DFT results

Task: estimate the DD-RSH-CAM result for a substitutional manganese impurity at the germanium site (Mn_Ge) in zinc-blende GeSi in F-43m.
Answer: closest manganese–silicon distance, charge state 0 2.47 Å, Mn off-site displacement, q = 0 0.05 Å, closest manganese–silicon distance, charge state -1 2.44 Å, Mn off-site displacement, q = -1 0.07 Å, closest manganese–silicon distance, charge state -2 2.41 Å and Mn off-site displacement, q = -2 0.13 Å

Task: estimate the DD-RSH-CAM result for a substitutional manganese impurity at the silicon site (Mn_Si) in GeSi3 in P-4m2 (an ordered alloy, on the 2g site with 2 Si + 2 Ge neighbours at a mean 2.38 Å).
Answer: closest manganese–silicon distance, charge state +1 2.55 Å, Mn off-site displacement, q = +1 0.02 Å, closest manganese–silicon distance, charge state 0 2.48 Å, Mn off-site displacement, q = 0 0.10 Å, closest manganese–silicon distance, charge state -1 2.48 Å and Mn off-site displacement, q = -1 0.07 Å

Q: What does r2SCAN give for a Mn substitutional on C in 4H-SiC (2a site, CN = 4 (Si), d_avg = 1.89 Å)?
A: The closest manganese–silicon distance, charge state -1 is 2.04 Å and the Mn off-site displacement, q = -1 is 1.11 Å.